Computed values

At the DFT (r2SCAN) level, the substitutional Ta-Cl pair (both on Cu sites) in Cu (Fm3̄m, #225) (108-site supercell, 4.01 Å apart, on lattice sites 3.57 Å apart, sharing no host neighbours) shows a change in relaxation volume upon pair formation of 1.0 Å³, a maximum displacement d_max of the host atoms of 0.13 Å, a Bader charge on Ta of 1.15 e, a minimum Ta-Cu distance of 2.58 Å, an offset Δr(Ta) from the lattice site of 0.04 Å and a Bader charge on Cl of -0.60 e.